DFT results

Er2Zn(SeO4)2(TeO3)2 [#2] was studied in r2SCAN+U (remark: 4f levels left out), where its calculated band gap equals 4.4 eV.
Ba2AgGa7 [#115] (spin polarization neglected) was studied in r2SCAN, where its bulk modulus equals 54 GPa.
Within r2SCAN, Pr3Pd2Ge3 [#63] (spin polarization neglected) is found to have a density of 7.61 g/cm³ and a states at Fermi level of 0.323 per eV per atom.
Within r2SCAN, HfGe2 [Cmcm] is found to have a formation energy of -0.5 eV per atom.